DFT results

the reaction Ru(CH2CHCHCH2)(PhEt)* + O* → Ru(CH2CHCHCH)(PhEt)* + OH* on Ru(10-11) (PhEt: ethylbenzene) was studied in harmonic transition-state theory on rev-vdW-DF2 (remark: this method missed its lab check on barriers), where its log10 of the forward rate constant in s⁻¹ (200 °C, per site at unit coverages) equals -1.9, its log10 of the forward rate constant in s⁻¹ (300 °C, per site at unit coverages) equals 0.7, its log10 of the forward rate constant in s⁻¹ (400 °C, per site at unit coverages) equals 2.6 and its log10 of the backward rate constant in s⁻¹ (300 °C, per site at unit coverages) equals 5.2.